Computed values

crystal  system  functional  remark  solute segregation energy, referenced to a substitutional site in bulk TiSi2 (negative values favour segregation) [eV]
S substituting for Ti at the (011) twin boundary in C54 TiSi2  substituting on the most compressed Ti site, one solute atom per 1.13 nm², with a the shortest axis and c the longest  r²SCAN  not checked against measurements  -0.18